First-principles data

## zinc-blende gallium phosphide in #216, O-on-P substitution, μi = μi(pure element) for every species
r2SCAN with HSE06 band edges results
remark: not checked against measurements
formation energy (EF = Eg/2): -0.25 eV
energetically most favorable charge state, Fermi level halfway between VBM and CBM: 1 e

## N/Ti-terminated TiN(100) with adsorbed Ti(NH)Br₃
rev-vdW-DF2 results
shortest Ti–N bond length between adsorbate and surface: 1.96 Å
minimum Ti-Ti bond length between adsorbate and surface: 2.83 Å
shortest Br–Ti bond length between adsorbate and surface: 2.67 Å
shortest N–Ti bond length between adsorbate and surface: 2.00 Å
longest Ti-Br bond length in the adsorbate: 2.66 Å
d(Ti–N) in the adsorbate: 1.84 Å

## reaction Rh(N₂)(g) → Rh(g) + N₂(g)
B2GP-PLYP-D3(BJ)//ωB97X-D3(BJ) results
remark: not checked against measurements; a ground state's spin is unsure; an atom's spin-orbit lowering may be too small
bond dissociation energy at 0 K: 0.99 eV

## gaseous SiCl2(C2H4), name: dichloro(ethylene)silicon
ωB97X-D3(BJ) results
net atomic charge of silicon in the Hirshfeld scheme: 0.35 e
Hirshfeld partial charge on each chlorine atom: -0.09 e
net charge on the bound ethylene molecule from Hirshfeld population analysis: -0.16 e

## amorphous phase of In-Ga-Zn-O with 3:1:2 cation stoichiometry, O atom (bonded to 4 In; 3.10 Å from the defect) at an O vacancy holding one H (charge -1; as H on metal; the missing O was bonded to 3 In and 1 Zn; nearest metals In at 1.7 Å, In at 2.1 Å, In at 2.5 Å, In at 2.7 Å and Zn at 3.7 Å)
r2SCAN results
remark: such values missed their lab check; a learned potential made the glass; it may ionize in a larger cell; metals trap two of the electrons, and in HSE06 such forms are almost never as stable as charge +1
nuclear quadrupole coupling constant C_Q of ¹⁷O: -1.52 MHz
EFG asymmetry parameter η: 0.32

## compositionally disordered face-centered cubic Cu₀.₉₁₇Pd₀.₀₈₃
r2SCAN results
lattice constant a: 3.611 Å
⟨d(Cu-Cu)⟩: 2.546 Å
mean nearest-neighbour Cu-Pd distance: 2.588 Å
⟨d(Pd-Pd)⟩: 2.682 Å

## gas-phase reaction Mg(acac)2(NHMe2) → Mg(acac)2 + HNMe2, acac: acetylacetonato
CCSD(T)//PBE0-D3(BJ) results
remark: not checked against measurements
bond dissociation enthalpy (BDE) at 298 K: 68.8 kJ mol⁻¹

## bimolecular oxidative-addition reaction between Ir(CH₂CHCH₂)(CO)₃(g) and Si₂H₆(g) producing Ir(CH₂CHCH₂)(SiH₃)₂(CO)₃(g)
PW6B95-D3(BJ)//ωB97X-D3(BJ) results
remark: the same calculation in ωB97M-V missed its lab check on activation energies; part of the path wasn't followed, so the barrier may be higher
enthalpic barrier at 298 K from infinitely separated reactants along the singlet reaction path: 55.0 kJ mol⁻¹

## silicon-I, In-In pair (In(Si)–In(Si)), charge -1, spin 1/2, about D3d symmetry, nucleus: In with 3 Si at 2.51 Å and 1 In at 2.78 Å, part of the defect and with the most spin, mean of 2 alike
HSE06 results
integrated spin magnetization in the atom's Voronoi volume: 0.257 electrons
net s-electron spin within the atom's projector augmented-wave sphere: 0.012 electrons
site-projected net spin of p character (PAW sphere): 0.251 electrons
d contribution to the site's PAW-sphere spin magnetisation: 0.013 electrons

## rearranged configuration of a-SiO₂ with free surface OH after HF adsorption at 5.5 molecules/nm², reaction HF(g) → HF(surface, split or whole), simulation cell with a 1.45 nm² cross-section parallel to the surface
rev-vdW-DF2//r2SCAN+rVV10 results
remark: not checked against measurements; a rebuilt layer, which a real surface needn't reach; its edge-sharing tetrahedra may be unusually reactive; one patch of a glass that a learned potential made
mean ΔE_rxn from zero up to this coverage: -1.14 eV
interval-averaged reaction energy (coverage from 4.1/nm² to the current coverage): -0.63 eV

## gas-phase reaction SiF3Cl → SiF2Cl + F
a collision-limit estimate on ωB97M-V//PBE0-D3(BJ) results
remark: not checked against measurements
log₁₀ of the upper-bound high-pressure-limit rate coefficient in s⁻¹ at 200 °C: -55.9
log₁₀ of the upper-bound high-pressure-limit rate coefficient in s⁻¹ at 300 °C: -43.0
log₁₀ of the upper-bound high-pressure-limit rate coefficient in s⁻¹ at 400 °C: -33.9

## amorphous InGaZnO₄ generated with a cooling rate of 3 K/ps, O atom (neighbours In at 2.19 Å (which has 4 O), In at 2.20 Å (5 O), In at 2.22 Å (5 O), In at 2.30 Å (6 O); 2.65 Å from the defect) at an O vacancy holding one H (charge +1; as H on metal; the missing O was bonded to 2 In and 1 Zn; nearest metals Zn at 1.8 Å, In at 2.1 Å, In at 2.1 Å, Ga at 3.3 Å and Zn at 3.5 Å)
HSE06 ΔSCF on r2SCAN geometries results
remark: not checked against measurements; a learned potential made the glass; without the cell's charged background, about 0.2 eV higher per unit of positive charge
O 1s chemical shift in binding energy, referenced to the average of all O sites in the defect-free film: 0.12 eV